LaScGe (P-62m), (11-20) surface / DFT-r2SCAN / surface energy 1.08 J/m2
(210) Sr₂Ru₂O₇ surface (Fd3̄m) / DFT-r2SCAN / surface energy 1.14 J/m2
(201) OsAlSb surface (Cmce) / r2SCAN+rVV10 / surface energy 1.23 J/m2
RbCuSc2Zr2F16 (P-1), (1-12) surface / DFT-r2SCAN / surface energy 0.37 J/m2
(213) BeGeP₂ surface (I4̄2d) / DFT-r2SCAN (remark: may be polar) / surface energy 1.29 J/m2
(31̄2̄1) Ni₃PtGa₃Al surface (R3), no spin / DFT-r2SCAN / surface energy 1.64 J/m2
(202̄1) Ti₂TaC₂N surface (P6₃/mmc) / DFT-r2SCAN / surface energy 2.56 J/m2
(001) NaNi₂Ge₂ surface (I4/mmm), no spin / DFT-r2SCAN / surface energy 0.69 J/m2
Y2W2O7 (I41/a), (213) surface / r2SCAN+U / surface energy 1.47 J/m2
(010) Na₁₄Cd₃Sb₄O₂₀ surface (P1) / DFT-r2SCAN (remark: may be polar) / surface energy 0.89 J/m2
NiAs-type CuSn (P63/mmc), (21-30) surface / DFT-r2SCAN / surface energy 0.79 J/m2
(112̄0) Al₂V₄O₉ surface (P3̄c1) / DFT-r2SCAN / surface energy 1.76 J/m2
GaGeTe (P63mc), (10-10) surface / r2SCAN+D4 / surface energy 0.64 J/m2
(130) Ta₂NiRhBe₂ surface (Cmcm), no spin / DFT-r2SCAN / surface energy 2.55 J/m2
LiB4N4 (C2/m), (401) surface / r2SCAN+rVV10 / surface energy 0.37 J/m2
(112̄0) Sc₂Hf₃Ir₃Cu₂Sn₂Sb₃ surface (P3m1) / DFT-r2SCAN / surface energy 1.65 J/m2
(010) Mg₁₀Ni₃O₁₆ surface (C2/m), no spin / DFT-r2SCAN / surface energy 1.29 J/m2
(001) Ag₂ZnSiO₄ surface (Pc) / DFT-r2SCAN / surface energy 0.83 J/m2
(100) CuIrTe₄ surface (P2₁/c) / r2SCAN+rVV10 / surface energy 0.56 J/m2
(110) PbGe₅₃ surface (F4̄3m) / DFT-r2SCAN / surface energy 1.15 J/m2
(11̄2) Zn₁₂As₇Te₂ surface (P1) / DFT-r2SCAN / surface energy 0.44 J/m2
Zr4SiCN4 (R3m), (01-15) surface / DFT-r2SCAN / surface energy 2.22 J/m2
V5Al2C3 (R-3m), (10-11) surface / DFT-r2SCAN / surface energy 2.49 J/m2
(112) Na₂CaOsN₄ surface (I4̄2m) / DFT-r2SCAN / surface energy 0.70 J/m2
(100) AgAu₂Sc₂InO₆ surface (C2/m) / DFT-r2SCAN / surface energy 0.80 J/m2
(100) ordered HfGa₀.₅Al₀.₅ surface (P2₁/c) / DFT-r2SCAN / surface energy 1.79 J/m2
MoReSi4 (P4/mmm), (111) surface / DFT-r2SCAN / surface energy 1.60 J/m2
(112) MnIn₂I₄ surface (I4̄2m) / r2SCAN+U+rVV10 / surface energy 0.15 J/m2
Sc3Ta3Ru8Sn2 (Pm-3m), (211) surface / r2SCAN+rVV10 / surface energy 2.87 J/m2
LaNiZn (C2/m), (001) surface, no spin / DFT-r2SCAN / surface energy 0.81 J/m2
Fe13Ir3 (P4/mmm), (001) surface / DFT-r2SCAN / surface energy 2.73 J/m2
Cu4Si4As4SeS3 (Cm), (001) surface / DFT-r2SCAN / surface energy 0.37 J/m2